Computed values

formula, case, theory, remark, result
non-crystalline In–Ga–Zn oxide with [In]:[Ga]:[Zn] = 2:1:1, "O vacancy (charge +1; the missing O was bonded to 1 In and 2 Ga; nearest metals Ga at 1.8 Å, In at 2.0 Å, Ga at 2.2 Å, Zn at 3.4 Å and In at 3.6 Å)", HSE06 hybrid DFT, not checked against measurements; a learned potential made the glass, Eq − ½(E_(q−1) + E_(q+1)) (> 0: charge state q never stable) 1.10 eV
second intermediate in the aqueous cleavage of the Si-N bond of SiF2-NH in the ring SiF2NH(SiH2NH)2 (a cluster model of silicon nitride) by water, "3 further explicit waters, in pure water, associative path; at this point: adduct", ωB97M-V/SMD//B3LYP-D4, -, Wiberg bond order (WBO) of the silicon–nitrogen bond to the leaving group 0.70; q_IAO(central Si) 1.87 e; IAO charge on the leaving N -1.18 e; Si–O Wiberg index for the newly created bond 0.71
electron-impact cracking of W(CO)2(N2) gas to W(CO)(N2)⁺ + CO + 2e⁻, -, PBE0-D3(BJ)//ωB97X-D3(BJ), not checked against measurements, thermochemical threshold at 0 K 9.66 eV
amorphous SiO2 with 4.1 OH per nm², "Hf(NO3)4 adsorbed on a full inhibitor layer of (dimethylamino)trimethylsilane (bound by SiMe3(NMe2) + H* → SiC3H9* + C2H7N; 2.8 per nm²), 1.45 nm² cell", transition-state theory on r²SCAN+rVV10, not checked against measurements; one patch of a glass that a learned potential made; the slab has a lower form; with estimated vibrations, Arrhenius Ea for molecular desorption at 250 °C 0.61 eV; log10 of the desorption prefactor of the molecularly adsorbed species in s⁻¹ at 250 °C 17.7; base-10 logarithm of the rate constant for desorption of the intact molecule in s⁻¹ at 150 °C 10.3; base-10 logarithm of the rate constant for desorption of the intact molecule in s⁻¹ at 250 °C 11.8; base-10 logarithm of the rate constant for desorption of the intact molecule in s⁻¹ at 350 °C 12.7